Computed values

formula & case & functional & remark & result \\
\hline
diamond (carbon) & $\mathrm{Mo_{C}}$, charge 0, spin 1, about Td symmetry, nucleus: C with 4 C at 1.54 to 1.56 Å, 2.96 Å from the atom with the most spin, mean of 12 alike & hybrid DFT (HSE06) & - & isotropic ¹³C hyperfine coupling constant -0.09 MHz; anisotropic ¹³C HFC A$_{aniso}$ (A∥ = A$_{iso}$ + 2A_aniso) 0.69 MHz; N↑ − N↓ in the atom's Voronoi cell 0.003 electrons; spin-up minus spin-down p occupation in the atom's PAW sphere -0.001 electrons \\
4H-silicon carbide & $\mathrm{Pt_{i}}$, 4H polytype, charge +1, spin 1/2, about C1 symmetry, nucleus: C with 4 Si at 1.85 to 1.91 Å, 2.68 Å from the atom with the most spin & r2SCAN on HSE06 geometries & in a test radical the isotropic part was over 25% off the all-electron value & isotropic ¹³C hyperfine coupling constant 13.5 MHz; anisotropic ¹³C HFC A$_{aniso}$ (A∥ = A$_{iso}$ + 2A_aniso) 2.20 MHz \\